DFT results

formula  system  theory  remark  result
4H-silicon carbide  C_Si-C_Si complex, 4H polytype, charge +1, spin 1/2, on the quasi-cubic site of Si and the quasi-cubic site of Si, about C1 symmetry, nucleus: C with 3 C at 1.52 to 1.53 Å, part of the defect, 2.73 Å from the atom with the most spin  DD-PBE0 on HSE06 geometries  -  isotropic ¹³C hyperfine coupling a 9.18 MHz; axial ¹³C hyperfine coupling b (A∥ = a + 2b) -1.58 MHz; net spin on the atom (in its Voronoi cell) -0.003 electrons
amorphous Ga-Zn oxide (Ga:Zn = 1:5)  Zn atom (bonded to 4 O at 1.87 to 2.34 Å), defect-free, quenched sample 3  r2SCAN with semicore states  such values missed their lab check; a learned potential made the glass  quadrupole coupling C_Q of ⁶⁷Zn 39.0 MHz
Zr(NMe2)4 adsorbed on bare β-Si3N4(0001)  coverage 0.67 per nm², intact  r2SCAN+rVV10  not checked against measurements; partly dissociated, with a bond stretched by over 18%; the surface is metastable, as it has a lower form  adsorption energy (negative if bound) -8.83 eV
a-Al₂O₃ on a-InGaZn₄O₇  W on Zn's site with added H (charge +5; 1.9 Å into the amorphous InGaZn4O7 from the interface; nearest its centre are O at 0.9 Å, H at 1.3 Å and W at 1.3 Å) in a stack  PBEsol on HSE06 geometries  atoms' shifts narrowly missed their lab check; one small model of the interface; includes a wider rearrangement of the stack; an unsure alignment  initial-state Zn 2p binding-energy shift caused by the defect (one atom 2.9 Å from the defect's centre) 1.43 eV; initial-state O 1s binding-energy shift caused by the defect (one atom 3.0 Å from the defect's centre, the lower in value of 2 sorts there) 0.94 eV; initial-state O 1s binding-energy shift caused by the defect (one atom 3.0 Å from the defect's centre, the higher in value of 2 sorts there) 1.40 eV; initial-state Zn 2p binding-energy shift caused by the defect (one atom 3.1 Å from the defect's centre) 1.55 eV; initial-state Al 2p binding-energy shift caused by the defect (one atom 3.3 Å from the defect's centre) 1.08 eV; initial-state O 1s binding-energy shift caused by the defect (one atom 3.3 Å from the defect's centre) 0.96 eV
initially bare Ir(100), after adsorbing 0.9 S per nm²  1.18 nm² cell  rev-vdW-DF2//r2SCAN+rVV10  r2SCAN+rVV10 missed its lab check on level shifts  work function 5.70 eV; change in work function from the unmodified surface -0.10 eV
sapphire (alumina)  Re_Al defect, N↑ − N↓ equivalent to 1 μB at q = -1 and 0 μB at q = -2  HISS  such values missed their lab check  emission width at 0 K (hole capture at charge -2) 0.69 eV
A-type lanthanum oxide  Hf_La-Zr_La complex, energetically preferred configuration in each charge state  r2SCAN  the supercell may bias an open shell's anisotropy; not checked against measurements  lowest principal value of the elastic dipole (positive if it expands the crystal) (charge -1, Fermi level at the valence band top) -15.8 eV; middle principal value of the elastic dipole (positive if it expands the crystal) (charge -1, Fermi level at the valence band top) -5.5 eV; highest principal value of the elastic dipole (positive if it expands the crystal) (charge -1, Fermi level at the valence band top) -4.4 eV
β-Ga2O3 (C2/m) with P on 1.67% of the Ga sites (6.3×10²⁰ cm⁻³)  periodic array of neutral dopants, site beside 4 O, at the undoped r2SCAN lattice, site symmetry m, no spin-orbit coupling  LAK on r2SCAN geometries  the same calculation in HSE06 missed its lab check  Fermi level above the valence band edge 4.381 eV; rise of the absorption edge 1.148 eV; optical effective mass of the electrons 0.460 m_e; unscreened plasma energy 1.95 eV
baddeleyite-type hafnium oxide  C_O-Sn_Hf complex, 4-fold Hf-coordinated O site, mean distance 2.20 Å, total magnetic moment 2 μB for q = 0 and 1 μB for q = -1, metastable configuration for q = 0  HSE06  one charge is never the lowest (negative U); such values missed their lab check  relaxation energy (charge 0, from the geometry of charge -1) 0.98 eV; Huang Rhys factor (charge 0, from the geometry of charge -1) 27; effective phonon energy (charge 0, along the 0/-1 configuration coordinate) 29 meV; relaxation energy (charge -1, from the geometry of charge 0) 1.01 eV; Huang Rhys factor (charge -1, from the geometry of charge 0) 27; effective phonon energy (charge -1, along the 0/-1 configuration coordinate) 31 meV
bare NiAl(110)  ordered monolayer of the alkyne C8H6 (R-C≡CH → RCC* + ½ H2, R = phenyl), 3.46 molecules per nm², 2 per cell  rev-vdW-DF2  not checked against measurements  reaction energy per molecule (from the uncoated surface and the gas, negative if favourable) -1.49 eV; reaction energy per area (from the uncoated surface and the gas, negative if favourable) -5.2 eV/nm²; work function of the uncoated surface 4.91 eV
CdTe (F-43m) with Cl on 3.12% of the Te sites (4.5×10²⁰ cm⁻³)  periodic array of neutral dopants, at the undoped r2SCAN+rVV10 lattice, no spin-orbit coupling  HSE06 on r2SCAN geometries  this method missed its lab check; the sampled k-points may miss some valleys  rise of the absorption edge (undoped host with as many electrons in jellium) 1.110 eV; optical effective mass (undoped host with as many electrons in jellium) 0.338 m_e; unscreened plasma energy (undoped host with as many electrons in jellium) 1.36 eV
Si(110) surface with its remaining dangling bonds terminated by H  reaction C2H4(g) → C2H4* (addition to dangling bonds; one C atom bonds to each site) at two top atoms that face each other across a trough (bare Si and bare Si), A = 1.25 nm² per surface cell  transition-state theory on r2SCAN+rVV10  this method missed its lab check on barriers; the saddle may be that of another motion  log10 of the rate constant of crossing the barrier in s⁻¹ (from the adsorbed state, 800 °C) 10.4; log10 of the rate constant of crossing the barrier in s⁻¹ (from the adsorbed state, 1000 °C) 10.7